{"formula": "amorphous In-Ga-Zn oxide (In:Ga:Zn = 1:2:1)", "case": "O atom (bonded to 1 In and 2 Ga; to 1 In, 2 Ga and 1 Zn without the defect; 2.00 Å from the defect) at an O vacancy (charge 0; the missing O was bonded to 2 Ga and 2 Zn; nearest metals Ga at 1.3 Å, Zn at 1.8 Å, Zn at 2.0 Å, Ga at 2.4 Å and Ga at 3.2 Å)", "xc": "LAK on r²SCAN geometries", "remark": "such values missed their lab check; a learned potential made the glass; includes a lasting rearrangement of the glass", "quadrupole coupling C_Q of ¹⁷O [MHz]": 5.08}
{"formula": "amorphous Si3N4 with 4.3 NH2 and 4.3 NH per nm²", "case": "etch step (*N)Si(OH)3 + H2O(g) + H2O(g) → *NH + H2O(g) + Si(OH)4(g) (H2O breaking the last Si-N back bond, with a second H2O as the proton's relay; once the site has reacted with 2 H2O), at the Si that starts bonded to O at 1.63, O at 1.64, O at 1.64 and N at 1.71 Å, whose 1.71 Å bond breaks, 1.16 nm² cell", "xc": "r²SCAN+rVV10", "remark": "one patch of a glass that a learned potential made; one site of one small amorphous model; the surface is metastable, as it has a lower form", "Si-O distance at the transition state (a bond that the reaction forms) [Å]": 2.11, "O-H distance at the transition state (a bond that the reaction forms) [Å]": 1.39, "N-H distance at the transition state (a bond that the reaction forms) [Å]": 1.15, "O-H distance at the transition state (a bond that the reaction breaks, shorter of two) [Å]": 1.07, "O-H distance at the transition state (a bond that the reaction breaks, longer of two) [Å]": 1.46, "Si-N distance at the transition state (a bond that the reaction breaks) [Å]": 1.87}
{"formula": "the reaction Al(CH3CH(CH2)CH3)3Br* + TaBr4* → Al(CH3CH(CH2)CH3)2Br* + Ta(CH3CH(CH2)CH3)Br4* on Al-terminated Al3Ta(110)", "xc": "rev-vdW-DF2", "remark": "this method missed its lab check; a much lower path may exist", "activation barrier from the separately adsorbed reactants [eV]": 1.77}
{"formula": "amorphous oxide of Ga and Zn in the atomic ratio 2:1", "case": "O atom (bonded to 2 Ga and 1 Zn; 3.72 Å from the defect) at interstitial H (charge -1; as a hydroxyl; nearest metals Ga at 2.4 Å, Ga at 2.4 Å, Ga at 2.6 Å, Ga at 2.9 Å and Ga at 3.0 Å)", "xc": "DFT-r2SCAN", "remark": "not checked against measurements; a learned potential made the glass; metals trap two of the electrons; includes a lasting rearrangement of the glass; without the cell's charged background, about 0.2 eV higher per unit of positive charge; with the core hole its sign may differ", "initial-state O 1s binding-energy shift (relative to its element's mean in the defect-free film) [eV]": 0.26, "initial-state O 1s binding-energy shift (relative to the same atom without the defect) [eV]": 0.01}
{"formula": "aqueous conversion of [Y(C2H5O7P2)(H2O)6] (square antiprismatic, singlet, ligand bound by 2 phosphoryl O, protonated at alcohol O and phosphoryl O) to [Y(C2H5O7P2)(H2O)4] (capped trigonal prismatic, singlet, ligand bound by 3 phosphoryl O, protonated at alcohol O and phosphoryl O)", "case": "balanced by liquid water; ligand, in any protonation state: 1-hydroxyethane-1,1-diphosphonate", "xc": "r²SCAN-D4/SMD//B3LYP-D4 with no outer waters", "remark": "not checked against measurements", "standard Gibbs energy change at 25 °C [kJ/mol]": 12.9}
{"formula": "F-doped amorphous Ga-Zn-O (one F_O, Ga:Zn = 1:2)", "case": "site-averaged", "xc": "HISS", "remark": "a learned potential made the glass; not checked against measurements", "reaction energy of filling the O vacancy (negative if favourable) (from ½F2, charge 0 when empty and +1 when filled, Fermi level at the conduction band minimum) [eV]": -4.16, "reaction energy of filling the O vacancy (negative if favourable) (from ½F2, charge +2 when empty and +1 when filled, Fermi level at the conduction band minimum) [eV]": -5.79}
{"formula": "an extra Rh atom in amorphous TiO2", "case": "charge +2, Fermi level at mid-gap, mean over cells' lowest sites", "xc": "DFT-r2SCAN", "remark": "not checked against measurements; a learned potential made the glass", "solution energy (against bulk Rh) [eV]": -0.03, "solution energy (against a free Rh atom) [eV]": -5.44}
{"formula": "Pca2₁ HfO2 with Ba on 3.12% and Nb on 6.25% of the cation sites", "case": "no applied stress, Hf29Nb2BaO64 quasirandom supercell (one configuration), homogeneous reversal via polar-spacer layer interchange", "xc": "HSE06 on r²SCAN+rVV10 geometries", "remark": "another path to the same state is lower", "calculated band gap (at the transition state) [eV]": 4.79}
{"formula": "4H-silicon carbide", "case": "nearest-neighbor C_i–Ti_Si pair, 4H polytype, charge -1, spin 1/2, on the quasi-cubic site of Si, about Cs symmetry, nucleus: Si with 4 C at 1.85 to 1.90 Å, 2.89 Å from the atom with the most spin, mean of 2 alike", "xc": "PBEsol on HSE06 geometries", "remark": "the isotropic part lacks core polarization", "isotropic ²⁹Si hyperfine coupling a [MHz]": -25.0, "axial ²⁹Si hyperfine coupling b (A∥ = a + 2b) [MHz]": -0.80}
{"formula": "bare Mo(110) surface", "case": "band of the bend of CH bonded to two C and two Mo (mixed with the bend of CH bonded to two C and Mo; the 4th highest in wavenumber of 5 such; 2 modes per cell) at the reacting site after the step C5H5* → C5H4* + H* (earlier: Cp is adsorbed alone), 1.1 nm² surface cell", "xc": "DFT-PBEsol", "remark": "not checked against measurements; the product may have lower forms", "infrared intensity (per cell, field normal to the surface) [km/mol]": 0.4}
{"formula": "cubic Nb3Al (triniobium aluminide)", "sg": "#223", "case": "freestanding 0.83-nm-diameter nanowire oriented along the [100] direction, 16-atom Al4Nb12 repeat unit, axial transport at 300 K", "xc": "RPBE on rescaled r²SCAN geometries", "remark": "not checked against measurements; very sensitive to the Fermi level", "ballistic conductance (Fermi level shifted by -0.2 eV) [G₀]": 4.31, "ballistic conductance (Fermi level shifted by -0.1 eV) [G₀]": 3.55, "ballistic conductance (Fermi level shifted by +0.1 eV) [G₀]": 4.79, "ballistic conductance (Fermi level shifted by +0.2 eV) [G₀]": 4.72}
{"formula": "amorphous multicomponent oxide with In, Ga and Zn cations in a mole ratio of 3:2:1", "case": "O atom (bonded to 2 In and 2 Ga; 2.82 Å from the defect) at an O vacancy with one H 3.5 Å away (charge -1; as H on metal; the missing O was bonded to 1 Ga and 3 Zn; the metals nearest to the vacant site are Zn at 1.5 Å, Ga at 1.7 Å, Zn at 2.0 Å, In at 3.3 Å and Ga at 3.5 Å)", "xc": "LAK on r²SCAN geometries", "remark": "such values missed their lab check; a learned potential made the glass; metals trap two of the electrons, and in HSE06 such forms are almost never as stable as charge +1", "quadrupole coupling C_Q of ¹⁷O [MHz]": 2.45}